Task: estimate the PET-MAD-S 1.6 (machine-learned potential) result for BaMg₂AuZn (space group I4mm) (remark: without LO-TO splitting).
Answer: highest optical phonon frequency at Γ 227 cm-1

Q: What does DFT (r2SCAN) give for Cs₂K₂Cd₂Te₃Se (space group C2) (remark: doubtful)?
A: The hole conductivity effective mass (directional harmonic mean) is 1.135 m_0.

Task: estimate the hybrid DFT (HSE06) result for Pt₂SSe (space group P4̄m2) (under uniaxial strain of -3% in the [110] direction) (remark: without LO-TO splitting).
Answer: highest optical phonon frequency at Γ 438 cm-1

Q: What does DFT (PBEsol) give for LaTi₂AlC (space group P4/mmm)?
A: The incompressibility is 104 GPa.

Task: estimate the HSE12s result for Hf₂MoSb (space group P4/mmm).
Answer: calculated VBM–CBM gap 0.00 eV

Task: estimate the DFT (PBEsol) result for Cs2RbSbF6 (space group Fm-3m).
Answer: ΔHf -2.60 eV per atom

Q: What does hybrid DFT (HSE06) give for calcium hafnium oxide (space group R3c) (remark: doubtful: two programs disagree under PBEsol)?
A: The ΔHf is -3.45 eV per atom.
As measured, CaHfO3 (Pnma) has a formation enthalpy of -425.1 kcal/mol (298 K).

Q: What does DFT (LDA) give for zirconium monotelluride (space group Pnma) (at the lattice parameters of TiTe)?
A: The calculated VBM–CBM gap is 0.00 eV.

Task: estimate the TPSS result for rock-salt BaO (space group Fm-3m) (at 8 GPa).
Answer: calculated VBM–CBM gap 1.73 eV
In experiments on BaO (rocksalt, Fm-3m) at ambient pressure, the band gap is 4.0 eV.

Q: What does SCAN+rVV10 give for Sn₅Ge₄Si₃ (space group P3m1)?
A: The cell volume per atom is 26.4 Å3/atom.

Task: estimate the hybrid DFT (HSE06) result for Y₃Pt₂Ga (space group P4/mmm).
Answer: lowest ω_opt(Γ) (< 0 if imaginary) 45.75 cm-1

Task: estimate the SevenNet-0 (machine-learned potential) result for Ba2Mg3In (space group R-3m).
Answer: C44 11.36 GPa, ν (Hill average) 0.294, vL (polycrystal) 3.155 km s⁻¹, isotropic aggregate VS 1.706 km s⁻¹ and θD^el 176.6 K